compound & space group & system & functional & result \\
\hline
SrMnO2I & Cmcm & - & r2SCAN+U & mean on site force constant (Sr) 94 N/m; mean on site force constant (Mn) 341 N/m; mean on site force constant (O) 201 N/m; mean on site force constant (I) 42 N/m \\
MgZnRhO4 & Imma & - & hybrid DFT (HSE06) & electronic permittivity 5.22; refractive index 2.28; birefringence 0.359; reflectance below the gap 0.153; electronic polarisability 10.5 Å³ per formula unit \\
MgAs$_{2}$O$_{6}$ & P$\bar{3}$1m & at 600 kelvin & DFT (r2SCAN) & lattice thermal conductivity 8.8 W/(m K); isotopically pure lattice thermal conductivity 8.8 W/(m K); lattice thermal conductivity in 100 nm grains 7.0 W/(m K); lattice thermal diffusivity 2.4 mm²/s; isochoric heat capacity 3.71 MJ/(m³ K); heat capacity weighted anharmonic linewidth percent of frequency 2.1 \\
NdOF & Pnma & - & DFT (r2SCAN) & mean longitudinal polar phonon 55 meV \\